Simulation summary

freestanding (-111)-oriented monoclinic Hf0.5Zr0.5O2 (P21/c) thin film with a thickness of 8 cation layers, alternating Hf and Zr planes, bare surfaces by PBEsol on r2SCAN+rVV10 geometries (remark: not checked against measurements) -> surface energy (mean of both faces) 1.12 J/m2, energy relative to the bulk monoclinic (P21/c) phase 193.0 meV per cation, magnitude of the difference between its faces' vacuum levels 0.02 eV
wet-etch step in which HCl in water breaks the Ti-O bond of the TiO2 cluster model TiF3-OTi(OH)3, microsolvated by 3 additional H2O, c(preassociated etchant) = 1 mol/L, entering ligand first adds to the metal center by ωB97M-V/C-PCM//B3LYP-D4 (remark: this method missed its lab check; the metal has fewer neighbors than in many solids, so may react far more easily than its film; the metal may hold too few waters; ωB97M-V's barriers on metals are below measured ones; forms with a further bridge, which can be much lower, were left out) -> Gibbs energy barrier at 25 °C (largest rise from the reactants or any minimum reached first) 57.8 kJ/mol, log10 of the Eyring rate per bond in s⁻¹ (25 °C, 1 mol/L of preassociated etchant) 2.7